DFT results

Task: estimate the r2SCAN result for tetragonal NaLiSe (P4/nmm).
Answer: m_e* 0.27 mₑ